compound & space group & system & functional & remark & result \\
\hline
β-Ga2O3 & C2/m & In on Ga's site, octahedral Ga site, neutral & r2SCAN meta-GGA & - & on-site force constant of In (softest direction) 15.2 eV/Å²; on-site force constant of In (intermediate direction) 22.2 eV/Å²; on-site force constant of In (stiffest direction) 25.0 eV/Å² \\
alpha-Al2O3 & R-3c & In on Al's site, neutral & HSE06 hybrid DFT & - & on-site force constant of In (softest direction) 20.9 eV/Å²; on-site force constant of In (intermediate direction) 30.9 eV/Å²; on-site force constant of In (stiffest direction) 30.9 eV/Å² \\
zinc-blende boron monophosphide & - & In substituting for B, charge-neutral & HSE06 hybrid DFT & from a small supercell, whose images affect the defect strongly & on-site force constant of In (in any direction) 20.4 eV/Å² \\
periclase (magnesium monoxide) & - & In substituting for Mg, net charge +1 e & GGA-PBEsol & - & on-site force constant of In (in any direction) 21.4 eV/Å² \\
monoclinic zirconium(IV) oxide & - & In substituting for Zr, net charge -1 e & r2SCAN meta-GGA & - & on-site force constant of In (softest direction) 13.9 eV/Å²; on-site force constant of In (intermediate direction) 16.8 eV/Å²; on-site force constant of In (stiffest direction) 18.2 eV/Å² \\
rutile germanium(IV) oxide & - & In substituting for Ge, net charge -1 e & r2SCAN meta-GGA & - & on-site force constant of In (softest direction) 17.7 eV/Å²; on-site force constant of In (intermediate direction) 25.6 eV/Å²; on-site force constant of In (stiffest direction) 36.8 eV/Å² \\
bixbyite diindium trioxide & - & In site with S6 symmetry & r2SCAN meta-GGA & - & on-site force constant of In (softest direction) 10.5 eV/Å²; on-site force constant of In (intermediate direction) 19.1 eV/Å²; on-site force constant of In (stiffest direction) 19.1 eV/Å² \\
3C-carborundum & - & In substituting for C, charge state +2, 3 unpaired electrons & r2SCAN meta-GGA & - & on-site force constant of In (in any direction) 17.2 eV/Å² \\
cubic AlSb (aluminium antimonide) & F-43m & In substituting for Al, charge-neutral & HSE06 hybrid DFT & its small supercell probably lowers the symmetry & on-site force constant of In (in any direction) 7.9 eV/Å² \\